We ran HSE06 on a learned potential's paths on diffusion of interstitial Se in Cd8Te7Se (space group F-43m) (path: the easiest) and found that its diffusion energy barrier is 0.46 eV.